Formula; Symmetry; Case; Theory; Remark; Result
RuSi; No. 221; random distribution of Si on the Ru sublattice, 2.8 defects per 100 lattice sites, i.e. 6% of the Ru sublattice; r²SCAN on PBEsol geometries; -; "rough share of the projected density of states at the Fermi level (on Si) 25 %; rough share of the projected density of states at the Fermi level (on Ru) 75 %"
amorphous Ru60W15N25; -; melt-quenched; r²SCAN on PBEsol geometries; a learned potential made the glass; "rough share of the projected density of states at the Fermi level (on Ru) 85 %; rough share of the projected density of states at the Fermi level (on W) 11 %; rough share of the projected density of states at the Fermi level (on N) 4 %"
Os₂Al₃; No. 139; anti-site disordering, long-range order parameter 0.75, where 1 is ordered and 0 random, begun with parallel moments; GGA-PBEsol; -; "rough share of the projected density of states at the Fermi level (on Al) 6 %; rough share of the projected density of states at the Fermi level (on Os) 94 %"
W₂N; No. 141; random distribution of C on the N sublattice, 3.1 defects per 100 lattice sites, i.e. 9% of the N sublattice; r²SCAN on PBEsol geometries; -; "rough share of the projected density of states at the Fermi level (on W) 93 %; rough share of the projected density of states at the Fermi level (on N) 7 %; rough share of the projected density of states at the Fermi level (on C) 0.0 %"
TaN; No. 187; random distribution of Al on the Ta sublattice, 11.8 defects per 100 lattice sites, i.e. 24% of the Ta sublattice; r²SCAN on PBEsol geometries; -; "rough share of the projected density of states at the Fermi level (on Ta) 84 %; rough share of the projected density of states at the Fermi level (on N) 13 %; rough share of the projected density of states at the Fermi level (on Al) 2 %"
W; Im-3m; randomly placed Si atoms on W sites, 12.0 per 100 lattice sites; r²SCAN on PBEsol geometries; -; "rough share of the projected density of states at the Fermi level (on W) 99 %; rough share of the projected density of states at the Fermi level (on Si) 1 %"
CuAl2; I4/mcm; randomly placed Al atoms on Cu sites, 11.9 per 100 lattice sites, or 36% of the Cu sites; r²SCAN on PBEsol geometries; -; "rough share of the projected density of states at the Fermi level (on Cu) 40 %; rough share of the projected density of states at the Fermi level (on Al) 60 %"
Mo2N; I41/amd; randomly placed Si atoms on Mo sites, 12.0 per 100 lattice sites, or 18% of the Mo sites; r²SCAN on PBEsol geometries; "the perfect host distorts too; even the perfect host changes shape in PBEsol, so it may not keep this structure; a cell changed shape, which a film might not allow"; "rough share of the projected density of states at the Fermi level (on Mo) 91 %; rough share of the projected density of states at the Fermi level (on N) 6 %; rough share of the projected density of states at the Fermi level (on Si) 2 %"
HfN; No. 225; randomly distributed N vacancies, 2.9 defects per 100 lattice sites, i.e. 6% of the N sublattice; r²SCAN on PBEsol geometries; -; "rough share of the projected density of states at the Fermi level (on Hf) 84 %; rough share of the projected density of states at the Fermi level (on N) 16 %"
non-crystalline Ir₃₅Al₆₅; -; generated by melt quenching; r²SCAN on PBEsol geometries; a learned potential made the glass; "rough share of the projected density of states at the Fermi level (on Ir) 82 %; rough share of the projected density of states at the Fermi level (on Al) 18 %"
Al₂Sc; No. 227; random distribution of Al on the Sc sublattice, 5.9 defects per 100 lattice sites, i.e. 18% of the Sc sublattice; r²SCAN on PBEsol geometries; -; "rough share of the projected density of states at the Fermi level (on Sc) 78 %; rough share of the projected density of states at the Fermi level (on Al) 22 %"
ZrN; Fm-3m; randomly placed Cl atoms on N sites, 12.0 per 100 lattice sites, or 24% of the N sites; r²SCAN on PBEsol geometries; -; "rough share of the projected density of states at the Fermi level (on Zr) 87 %; rough share of the projected density of states at the Fermi level (on N) 11 %; rough share of the projected density of states at the Fermi level (on Cl) 2 %"
PtSi; No. 62; random distribution of Pt on the Si sublattice, 3.0 defects per 100 lattice sites, i.e. 6% of the Si sublattice; r²SCAN on PBEsol geometries; the perfect host distorts too; "rough share of the projected density of states at the Fermi level (on Si) 19 %; rough share of the projected density of states at the Fermi level (on Pt) 81 %"
Ni₂Al₃; No. 164; random distribution of Ni on the Al sublattice, 3.0 defects per 100 lattice sites, i.e. 5% of the Al sublattice; r²SCAN on PBEsol geometries; -; "rough share of the projected density of states at the Fermi level (on Al) 12 %; rough share of the projected density of states at the Fermi level (on Ni) 88 %"
Ru₂Al₃; No. 139; random distribution of Al on the Ru sublattice, 12.0 defects per 100 lattice sites, i.e. 30% of the Ru sublattice; r²SCAN on PBEsol geometries; -; "rough share of the projected density of states at the Fermi level (on Al) 18 %; rough share of the projected density of states at the Fermi level (on Ru) 82 %"
Ta; No. 229; oxygen atoms inserted at random interstitial positions, defect-to-lattice-site ratio 12.0:100; r²SCAN on PBEsol geometries; -; "rough share of the projected density of states at the Fermi level (on Ta) 100 %; rough share of the projected density of states at the Fermi level (on O) 0.0 %"